| compound | case | method | remark | result |
|---|---|---|---|---|
| amorphous Si3N4 with 4.3 NH2 and 4.3 NH per nm² | reaction [C5H7O2]* + Ru(EtCp)(NC4H4) → EtCp* + [C5H7O2]Ru(NC4H4) (Ru(EtCp)(NC4H4) = (ethylcyclopentadienyl)(pyrrolyl)ruthenium) at a full inhibitor layer of acetylacetone (enol) (bound by Hacac + NH2* → C5H7O2* + NH3; 3.4 per nm²), less one molecule per cell,, 1.16 nm² cell, gas at 10 Pa | transition-state theory on optB88-vdW//r2SCAN+rVV10 | not checked against measurements; from a constrained structure, not a true saddle; its edge-sharing tetrahedra may be unusually reactive; one patch of a glass that a learned potential made; the final products' energy is unknown; the slab has a lower form; with estimated vibrations | log10 of net reaction events per site per second at 150 °C, disregarding competing reactions -63.7; log10 of net reaction events per site per second at 250 °C, disregarding competing reactions -51.9; log10 of net reaction events per site per second at 350 °C, disregarding competing reactions -43.8 |
| isolated Rh atom on unsupported graphene with a divacancy whose rim has 4 C sites occupied by O | at its most stable site | r2SCAN+rVV10 | the spin state depends on the k-mesh | local magnetic moment on the Rh atom from Hirshfeld partitioning 0.00 Bohr magnetons; net magnetic moment (spin) 0 Bohr magnetons |
| gas-phase dissociative electron attachment e⁻ + SrMe2 → SrMe + CH3⁻ | - | B2GP-PLYP-D3(BJ)//ωB97X-D3(BJ) | not checked against measurements | thermodynamic threshold (T = 0 K) 1.92 eV |
| reaction Mo((CH3)3CN)2(N(CH3)2)2* → Mo((CH3)3CN)2(CH3NCH2)(N(CH3)2)* + H* on Si-terminated hexagonal MoSi2(10-11) | - | optB88-vdW//rev-vdW-DF2 | this method puts whole depositions too far uphill | ΔE$_{rxn}$ (species adsorbed separately) -0.54 eV |
| wurtzite AlN with Mg on 16.7% of the cation sites and Ti on 16.7% of the cation sites | stress-free, one quasi-random Al32Mg8Ti8N48 cell | r2SCAN+rVV10 | - | volume/cation 21.99 Å3; unit-cell c/a ratio 1.571; u$_{avg}$ (wurtzite internal parameter) 0.3866 |
| P21/c-phase ZrO$_{2}$ with 6.25% of cation sites Al, 3.12% of cation sites Si and 1.56% of O sites vacant to compensate charge | zero external stress, random alloy modelled by one Zr$_{29}$Al$_{2}$SiO$_{63}$ SQS | r²SCAN | not checked against measurements | tr(ε$_{∞}$)/3 4.66 |
| amorphous gallium-zinc oxide (1:2 Ga:Zn) | O atom (bonded to 1 Ga and 2 Zn at 1.78 to 1.96 Å), defect-free, melt-quenched sample 2 | LAK on r2SCAN geometries | such values missed their lab check; a learned potential made the glass | oxygen-17 quadrupolar coupling C_Q 5.21 MHz |
| surface reaction BHI$_{2}$_ads → BHI_ads + I_ads on single-crystal Mo(321) | - | harmonic transition-state theory on RPBE//rev-vdW-DF2 | no saddle, as the path falls straight to the products; further bonds break past the saddle | log10 of the rate constant of the forward reaction in s⁻¹ at 200 °C 11.6; log10 of the rate constant of the forward reaction in s⁻¹ at 300 °C 11.8; log10 of the rate constant of the forward reaction in s⁻¹ at 400 °C 11.9; log10 of the reverse reaction rate per site in s⁻¹ at unit coverages and 300 °C -12.6; log10 of the reactive sticking coefficient at 300 °C -0.9 |